At the r2SCAN+rVV10 level, KPt2S3 [P-3m1] shows a ΔHf of -0.8 eV per atom.
According to r2SCAN+rVV10, at 300 K with vibrations, Pb2AuI7 [P-1] has a vibrationally corrected r²SCAN volume at 300 K of 39.35 Å^3/atom.
According to RPBE, the (100) InSb2Te surface [P4/mmm] has a *CO adsorption energy ΔE from RPBE of -0.02 eV.
According to the study of doping limits (r2SCAN, against HSE06's band edges), Ag2In2GeS6 [Cc] has an n-type Fermi-level pinning position below the conduction band edge of 0.18 eV, a p-type Fermi-level pinning energy above the valence-band maximum of 0.70 eV and a higher of the two doping limits, each measured into the gap from its band edge of 0.70 eV.
At the r2SCAN level, the (211) Mn5Co3 surface [Im-3m] shows an E_surf of 2.4 J m-2.
At the r2SCAN+rVV10 level, KPt6TlB2 [P6/mmm] shows a ΔHf of -0.3 eV per atom.
According to r2SCAN+U, CaV3O8 [P21/m] has a D_calc of 3.08 g/cm³ and an energy relative to the most stable decomposition products of 57 meV atom⁻¹.
At the HSE06 level, MoTeSe [P-3m1] shows a calculated smallest valence-to-conduction band separation at the same k-point of 1.65 eV and a calculated band gap in the presence of spin-orbit coupling of 0.88 eV.
According to r2SCAN, HfNbSn [I4/mmm] has a bulk modulus of 135 GPa.
At the DD-r2SCANH level, Sr2HoTaO6 [Fm-3m] (remark: 4f levels left out) shows a DD-r²SCANH direct–fundamental gap difference Eg,dir − Eg of 0.00 eV.
At the r2SCAN+rVV10 level, ZnTaO4 [P-1] shows a D_calc of 7.27 g/cm³, an energy relative to the most stable decomposition products of 125 meV atom⁻¹ and an atomization energy per atom of 5.82 eV per atom.
At the r2SCAN level, Rb2ZnGeTe4 [I-42m] shows a calculated E_gap of 0.9 eV.
According to r2SCAN, rhombohedral lanthanum gallate [R-3c] has a D_calc of 7.23 g/cm³, an energy relative to the most stable decomposition products of -15 meV atom⁻¹ and an atomization energy per atom of 6.02 eV per atom. When LaGaO3 (perovskite, Pnma) is measured, the density is 7.208 g/cm³ (from unit-cell volume).
At the r2SCAN+U level, LiSr15Cu8Ir8O48 [P1] shows a magnetic moment per atom of 0.0 μB per atom.
At the r2SCAN level, VMn3P4 [Pm] (no spin) shows a bulk modulus of 203 GPa.
At the r2SCAN+rVV10 level, MgZn2O3 [Cmc21] shows a magnetic moment per atom of 0.0 μB per atom.
According to r2SCAN, samarium arsenate [I41/a] has a ΔHf of -2.6 eV per atom.
According to r2SCAN, Ti6Ga2O [C2/m] (NSP calculation) has a ΔHf of -1.0 eV per atom.
According to r2SCAN+U, Li16Mn7NbTe8O48 [P1] has a magnetic moment per atom of 0.3 μB per atom.
At the r2SCAN level, PdAl6 [Cmcm] shows a ΔHf of -0.2 eV per atom.
According to r2SCAN, Ba2Pt2In [C2/c] has a calculated E_gap of 0.0 eV.
According to PBEsol, BaTaS3 [P63/mmc] has a bulk modulus of 57 GPa.
At the r2SCAN+U level, the (111) surface of pyrochlore Y2Ti2O7 [Fd-3m] shows an E_surf of 1.3 J m-2.
At the r2SCAN+rVV10 level, ThSbTe [P4/nmm] shows a magnetic moment per atom of 0.0 μB per atom.
At the r2SCANh level, PbSi53 [F-43m] shows a ΔHf of 0.0 eV per atom.
According to r2SCAN, Hf5ZrN6 [C2/m] has a bulk modulus of 278 GPa.
According to r2SCAN+rVV10, Ti3CrCo2 [P-3m1] has a bulk modulus of 117 GPa.
According to r2SCAN, NdPdSn [P-62m] has a ΔHf of -1.0 eV per atom.
According to r2SCAN+rVV10, BePbP2 [I-42d] has a magnetic moment per atom of 0.0 μB per atom.
According to HSE06, GeAs2Se4 [Cm] has a calculated smallest valence-to-conduction band separation at the same k-point of 0.74 eV and a calculated band gap in the presence of spin-orbit coupling of 0.70 eV.
At the r2SCAN+rVV10, without spin-orbit coupling, over all directions level, Ba3HfTa4O15 [Pc] shows an electron effective mass m* of 1.08 m_e.
According to r2SCAN, the (10-2) surface of Li2AgF4 [P21/c] has an ionisation energy of 6.9 eV.